Simulation summary

Calculations on Si on N's site in wurtzite GaN (P63mc) (charge -1) with HSE06 (partly with r2SCAN force constants) + T-matrix (remark: not checked against measurements; the defect's scattering is probably a little low; a charged defect's resonance can depend on the cell's size; the change in the bonds probably reaches beyond the atoms calculated) yield a lowest phonon resonance frequency (sharp or broad resonance) in the scattering phase shifts of 4.0 THz.
With PBEsol (partly with r2SCAN force constants) + T-matrix, we obtain for Al on the C site (AlC) in 4H-silicon carbide (Al_C(h) in 4H, charge state +3, 2 unpaired e⁻, off-center relaxation into an interstitial–vacancy-pair-like geometry) (remark: not checked against measurements; the defect's scattering is probably a little low; a charged defect's resonance can depend on the cell's size; leaves out scattering by the defect's spin or reorientation; from a small supercell, whose images affect the defect strongly) a lowest phonon resonance frequency (sharp or broad resonance) in the scattering phase shifts of 3.7 THz.
With PBEsol (partly with r2SCAN force constants) + T-matrix, we obtain for Zn on the Si site (ZnSi) in β-silicon nitride (in the q = -2 charge state) (remark: not checked against measurements; the defect's scattering is probably a little low; a charged defect's resonance can depend on the cell's size; this method makes the pure crystal's conductivity far too high) a lowest phonon resonance frequency (sharp or broad resonance) in the scattering phase shifts of 4.3 THz.
Calculations on Se on the O site (SeO) in bixbyite indium(III) oxide (uncharged) with r2SCAN + T-matrix (remark: not checked against measurements) yield a lowest phonon resonance frequency (sharp or broad resonance) in the scattering phase shifts of 2.1 THz.